According to r²SCAN, a Ga atom (bonded to 4 O; 3.30 Å from the defect) at an O vacancy (charge 0; the missing O was bonded to 3 In; nearest metals In at 1.9 Å, In at 2.1 Å, In at 2.4 Å, Ga at 3.3 Å and Ga at 3.6 Å) in amorphous InGaZnO4 of low density (4.75 g/cm³) (remark: not checked against measurements; a learned potential made the glass; with the core hole its sign may differ) has an initial-state Ga 1s binding-energy shift (relative to its element's mean in the defect-free film) of 0.01 eV and an initial-state Ga 1s binding-energy shift (relative to the same atom without the defect) of -0.06 eV.

According to r²SCAN, a Ga atom (bonded to 4 O; 3.03 Å from the defect) at an O vacancy holding two H (charge +2; as one H on metal and a hydroxyl; the missing O was bonded to 3 Ga; nearest metals Ga at 1.8 Å, Ga at 1.9 Å, Ga at 2.4 Å, Ga at 3.1 Å and Ga at 3.5 Å) in amorphous Ga2O3 (remark: not checked against measurements; a learned potential made the glass; without the cell's charged background, about 0.2 eV higher per unit of positive charge; with the core hole its sign may differ) has an initial-state Ga 1s binding-energy shift (relative to its element's mean in the defect-free film) of -0.14 eV and an initial-state Ga 1s binding-energy shift (relative to the same atom without the defect) of 0.02 eV.

At the r²SCAN level, a Ga atom (bonded to 5 O; 3.16 Å from the defect) at interstitial H (charge -1; as a hydroxyl; nearest metals Ga at 2.4 Å, Zn at 2.5 Å, Zn at 2.6 Å, Zn at 2.7 Å and Ga at 2.9 Å) in amorphous In-Ga-Zn oxide (In:Ga:Zn = 1:3:6) (remark: not checked against measurements; a learned potential made the glass; metals trap two of the electrons, and in HSE06 such forms are almost never as stable as charge +1; includes a lasting rearrangement of the glass; without the cell's charged background, about 0.2 eV higher per unit of positive charge; with the core hole its sign may differ) shows an initial-state Ga 1s binding-energy shift (relative to its element's mean in the defect-free film) of 0.37 eV and an initial-state Ga 1s binding-energy shift (relative to the same atom without the defect) of -0.14 eV.

At the r²SCAN level, a Ga atom (with a share of the trapped electrons; neighbours O at 1.86, 1.93 and 1.99 Å; nearest metal Zn at 2.39 Å; 4.5 Å from the defect) at an O vacancy holding one H (charge -1; as H on metal; the missing O was bonded to 1 Ga and 2 Zn; nearest metals Zn at 1.6 Å, Zn at 1.9 Å, Ga at 2.0 Å, Zn at 2.9 Å and Ga at 3.3 Å) in amorphous InGaZnO_x (In/Ga/Zn molar ratio 1/1/2) (remark: not checked against measurements; a learned potential made the glass; it may ionize in a larger cell; metals trap two of the electrons, and in HSE06 such forms are almost never as stable as charge +1; without the cell's charged background, about 0.2 eV higher per unit of positive charge; with the core hole its sign may differ) shows an initial-state Ga 1s binding-energy shift (relative to its element's mean in the defect-free film) of -0.18 eV and an initial-state Ga 1s binding-energy shift (relative to the same atom without the defect) of 0.10 eV.

At the r²SCAN level, a Ga atom (bonded to 5 O; 3.93 Å from the defect) at an O vacancy holding one H (charge +1; as H on metal; the missing O was bonded to 1 Ga and 3 Zn; nearest metals Ga at 1.7 Å, Zn at 2.1 Å, Zn at 2.1 Å, Zn at 2.3 Å and Ga at 3.0 Å) in amorphous In-Ga-Zn oxide (In:Ga:Zn = 1:3:2) (remark: not checked against measurements; a learned potential made the glass; without the cell's charged background, about 0.2 eV higher per unit of positive charge; with the core hole its sign may differ) shows an initial-state Ga 1s binding-energy shift (relative to its element's mean in the defect-free film) of 0.01 eV and an initial-state Ga 1s binding-energy shift (relative to the same atom without the defect) of 0.08 eV.